Simulation summary

amorphous Si3N4 with 4.3 NH2 and 4.3 NH per nm², etch step (*N)SiF3 + HF(g) + H2O(g) → *NH + H2O(g) + SiF4(g) (HF breaking the last Si-N back bond, with H2O as the proton's relay; once the site has reacted with 2 HF; the site also has a dative bond to *NH2), at the Si that starts bonded to F at 1.61, F at 1.61, F at 1.63, N at 1.72 and N at 2.15 Å, whose 1.72 Å bond breaks, 1.16 nm² cell; transition-state theory on rev-vdW-DF2//r²SCAN+rVV10 (remark: r2SCAN+rVV10 missed its lab check on barriers; a higher saddle may lie on the way; its edge-sharing tetrahedra may be unusually reactive; one patch of a glass that a learned potential made; one site of one small amorphous model; the surface is metastable, as it has a lower form); common logarithm of the rate coefficient in s⁻¹ for crossing the barrier from the adsorbed state at 25 °C: -9.3; common logarithm of the rate coefficient in s⁻¹ for crossing the barrier from the adsorbed state at 250 °C: -0.4; common logarithm of the rate coefficient in s⁻¹ for crossing the barrier from the adsorbed state at 600 °C: 4.4
thermal ALD of Mo on Mo(321) from Mo((CH3)3CN)2(N(CH3)2)2, then O3, then H2, doses: 10 Pa for 2 s then 100 Pa for 10 s then 100 Pa for 10 s, with 5 s purges; a mean-field microkinetic model on optB88-vdW//rev-vdW-DF2 (worse than guessing on published processes) (remark: this model missed its lab check; every site acts as a step edge in the model; the model has no sink for the precursor's carbon, so any that stays limits growth; saturation is unsure, as dense layers rebuild the surface; self-limited growth); net growth per cycle of molybdenum at a deposition temperature of 400 °C: 0.85 atoms/nm²
SiH4/amorphous SiO2 adsorption system, dried surface with strained, exposed silicon and 1.4 free OH per nm², molecularly adsorbed at 0.69 per nm²; r²SCAN+rVV10 (remark: this method missed its lab check; one small patch, and a learned potential made the glass; the surface is metastable, as it has a lower form; at best metastable, as a reacted form is lower in r2SCAN+rVV10); adsorption energy, defined as E(adsorbate/surface) − E(surface) − E(free adsorbate): -0.28 eV
Si(111) terminated with one H per outermost Si atom, etch step (*Si)2Si(OH)2 + H2O(g) + H2O(g) → (*Si)Si(OH)3 + *SiH + H2O(g) (H2O breaking the Si-Si back bond, with a second H2O as the proton's relay; once the site has reacted with 1 H2O), 1.15 nm² supercell; HSE06-D3(BJ)//r²SCAN+rVV10 with a CCSD(T) cluster correction (remark: not checked against measurements); total co-adsorption energy of the two molecules in the initial state, negative for binding: -0.87 eV
isolated Li⁰–Cu⁰ atom pair, lowest of the calculated electronic states; scalar-relativistic r²SCAN; highest occupied molecular orbital (HOMO) energy at r = 0.3 Å: -3.94 eV; highest occupied molecular orbital (HOMO) energy at r = 0.35 Å: -3.89 eV; highest occupied molecular orbital (HOMO) energy at r = 0.4 Å: -3.83 eV; highest occupied molecular orbital (HOMO) energy at r = 0.45 Å: -3.77 eV; highest occupied molecular orbital (HOMO) energy at r = 0.5 Å: -3.68 eV; highest occupied molecular orbital (HOMO) energy at r = 0.6 Å: -3.65 eV
gadolinium- and scandium-doped Pca2_1 Hf0.5Zr0.5O2 with the two dopants on 6.25% and 6.25% of the cation sites respectively and 3.12% of the O sites vacant for charge compensation, stress-free, one Hf14Zr14Gd2Sc2O62 SQS, monodomain, 1 = long axis, 3 = polarization direction with fluorite as the nonpolar reference; LDA (remark: not checked against measurements; the polar phase is strongly distorted); piezoelectric tensor component d31: 8.5 pm/V; piezoelectric tensor component d32: -2.9 pm/V; piezoelectric tensor component d15: 8.7 pm/V; piezoelectric tensor component d24: 19.8 pm/V
H interstitial in amorphous In-Ga-Zn-O (In:Ga:Zn = 5:1:3), mean over samples; r2SCAN (remark: a learned potential made the glass; the activation energy is too high, to judge by measurements); percolation barrier for migration, referenced to the deepest site, charge +1: 1.45 eV
hydroxylated β-Ga2O3(010) slab with terminal and bridging OH densities of 5.8 and 5.8 nm⁻², respectively, plus 4.4 adsorbed HF per nm², 1.37 nm² supercell; r²SCAN+rVV10; number of back bonds broken in the simulation cell: 0.0